Computed values

Zr2S2SeTe in P3m1 | PBE+D3(BJ) | volumetric mass density: 5.276 g cm⁻³ | mean nearest-neighbor separation: 2.665 angstrom | unit-cell edge length a: 3.608 angstrom | avg. NN distance at the Zr site (6 neighbors): 2.689 angstrom
Zn2CaP2 in P-3m1, +0.75% biaxial strain in the (11-20) plane | PBE+D3 | electron band mass: 0.33 m0
NaAgSe in P4/nmm | B3LYP | calculated VBM–CBM gap: 1.36 eV
Cd5MgS3Te3 in Pm | PBE | unit-cell edge length a: 7.603 angstrom | b lattice parameter: 4.406 angstrom | length of lattice vector c: 10.74 angstrom | volumetric mass density: 4.919 g cm⁻³ | mean nearest-neighbor separation: 2.619 angstrom | lattice angle β of the conventional cell: 90.73 degrees